Computed values

Within PET-OMat-S (machine-learned potential), Mn2FeGe in Ama2 is found to have a volume of 12.1 Å³ per atom.